Calculated properties

With MACE-MPA-0 (machine-learned potential), we obtain for Fe4CoPdNi2 (#123) (remark: doubtful: it relaxed to a cell whose proportions differ from the given one's by over 8%) a softest optical mode frequency at q = 0 (negative if unstable) of -81.91 cm-1.
Calculations on B12GeC2 (#8) (+2.4% uniaxial strain along [001]) with rev-vdW-DF2 (remark: doubtful) yield an average electron effective mass of 0.42 m_e.
With PBE, we obtain for YAl2InN4 (#10) a harmonic mean of the directional hole effective masses of 0.578 m_e.
With WC, we obtain for BaPd2SbBi (Pmm2) (+1.2% biaxial strain in the (001) plane) a density of states N(E) averaged over approximately EF ± 0.2 eV of 0.554 states/eV per atom.